| Compound | Space group | System | Theory | Remark | Defect formation energy [eV] |
|---|---|---|---|---|---|
| TiS₂ | P-3m1 | neutral oxygen interstitial defect (Oᵢ), S-rich case, periodic cell with 27 atoms | SevenNet-l3i5 (machine-learned potential) | doubtful: it includes the strain energy of another functional's geometry | 0.0 |